Simulation summary

At the the mean of r2SCAN and BEEF-vdW level, O* on the Ta(110)-supported Al monolayer shows an adsorption energy E_ads of O at 1/4 monolayer of -4.42 eV, an out-of-plane O vibration frequency at 1/4 monolayer of 338 1/cm and an energy change on swapping the surface and subsurface layers under oxygen of 0.45 eV per atom.